Calculated properties

We ran r2SCAN on a Ca_Zr center in polar orthorhombic ZrO2 (on 1 of 8 sublattice sites) and found that its net μ_spin per cell is 2 μ_B and its largest local magnetic moment (spin contribution) is 0.488 μ_B. When a 2D sheet of F6 Ni1 Sn2 in P-3 (1-layer) is calculated with r²SCAN+rVV10, the EA is 3.98 eV. When Cu3 In2 Pd4 in C2/m is calculated with r2SCAN, the formation enthalpy is -0.34 eV/atom. When Bi1 Ga4 N4 Ti7 in Cm (near configuration) is calculated with OFR2 (remark: doubtful: it includes the strain energy of another functional's geometry), the pair interaction energy (negative = attractive) is -2.839 eV. We ran HSE06 on the ordered In0.5Al0.5P0.25As0.75(11-20) surface in P3m1 (6.2 Å slab) and found that its EA is 4.10 eV. We ran r²SCAN+SOC on the Ge2 Ir1 Ti2(001) surface in C2/m (8.4 Å slab) (remark: doubtful: it includes the strain energy of another functional's geometry) and found that its γ_surf is 1.38 J/m^2. When the Ca1 H1 Sb1 Zn1(11-20) surface in R3m (6.4 Å slab) is calculated with SevenNet-l3i5+D3(BJ) (machine-learned potential), the γ_surf is 0.65 J/m^2. When a Hg_In center in In1 N3 Sc2 in P2/m (on 1 of 4 sublattice sites) is calculated with TM, the net μ_spin per cell is 0.998 μ_B and the largest local magnetic moment (spin contribution) is 0.140 μ_B. When a neutral H_i center in Br1 Lu1 S1 in Pmmn (24-atom supercell) is calculated with r²SCAN+D3(BJ), the calculated largest energy gap near the Fermi level is 1.380 eV and the calculated gap between the highest occupied and lowest unoccupied levels is 0.922 eV. We ran PBEsol on La8 O1 Pd2 S3 Se2 in C2/m and found that its average distance between S and its 6 nearest neighbours is 2.880 Å and its average distance between O and its 6 nearest neighbours is 2.736 Å. When the Cr2 Sc1 Te4(001) surface in C2/m (18.4 Å slab) is calculated with r2SCAN, the near-Fermi-level density of states (DOS, window half-width ≈ 0.2 eV) is 0.409 states/eV per atom, the spin polarization around the Fermi energy is 84.36 % and the largest local magnetic moment (spin contribution) is 3.456 μ_B. When the (100) surface of ZrRhCuSi2 in I-4m2 (5.6 Å film) is calculated with PBEsol, the γ_surf is 2.36 J/m^2.